Calculations on the reaction Hf(CH3)(NH3)Cp2* → Hf(NH3)Cp2* + CH3* on Hf/N-terminated HfN(100) with rev-vdW-DF2 (remark: this method missed its lab check; only an estimate, as no saddle converged) yield an activation energy from the adsorbed reactant of 0.57 eV.

With rev-vdW-DF2, we obtain for the reaction CH2C* → CHC* + H* on Ni/Si-terminated NiSi(010) (axes b < a < c) (remark: this method missed its lab check) an activation energy from the adsorbed reactant of 1.42 eV.

Calculations on the reaction Ru(cod)(CO)3* → Ru(CO)3* + cod* on Ru(0001) precovered with 7.5 O per nm² (1.59 nm² cell, cod: 1,5-cyclooctadiene) with rev-vdW-DF2 (remark: this method missed its lab check on clean surfaces' barriers; a ligand is bound by another atom than usual; the barrier may be far too high, as the path may not begin at the reactant's lowest pose; only an estimate, as no saddle converged) yield an activation energy from the adsorbed reactant of 2.09 eV.

With RPBE//rev-vdW-DF2, we obtain for the reaction Ir(MeCp)(chd)* → Ir(cyclo[CH2CHCHCHCHCH])(MeCp)* + H* on Ir(211) (chd: 1,3-cyclohexadiene) (remark: an adsorbate's ring lies on the surface, and has nearly left its metal; DFT didn't follow the whole path) an activation energy from the adsorbed reactant of 0.99 eV.

With rev-vdW-DF2, we obtain for CH₂C(CH)CH* dissociation into CH₂CCH* and CH* on the Al/Ru-terminated RuAl(110) surface (remark: this method missed its lab check) an activation energy from the adsorbed reactant of 0.25 eV.

With RPBE//rev-vdW-DF2, we obtain for the bond-breaking step CH₃CH₂OH* → CH₃CH₂O* + hydrogen adatom on molybdenum (110) with a preadsorbed CO density of 10.7 nm⁻² (1.12 nm² of surface per periodic cell) (remark: the reactant is unbound in this method, so this means little) an activation energy from the adsorbed reactant of 0.62 eV.

With r²SCAN+rVV10//rev-vdW-DF2, we obtain for the reaction cyclo[CH2CH2CHCHCH]* → CpH* + H* on Al/Cu-terminated θ-CuAl2(101) (remark: the same calculation in rev-vdW-DF2 missed its lab check) an activation energy from the adsorbed reactant of 0.81 eV.

Calculations on the reaction NbCl5* → NbCl4* + Cl* on Si-terminated NbSi2(10-12) precovered with 9.8 H per nm² (1.53 nm² cell) with r²SCAN+rVV10//rev-vdW-DF2 (remark: the same calculation in rev-vdW-DF2 missed its lab check on clean surfaces' barriers; the surface itself rearranges; the layer rearranges into a higher form than its reference, and a lower one may exist) yield an activation energy from the adsorbed reactant of 0.33 eV, an apparent activation barrier, referenced to the gas-phase reactant of -1.05 eV and a transition-state destabilisation relative to the clean surface, both energies referenced to the gas (positive = less stable) of 1.52 eV.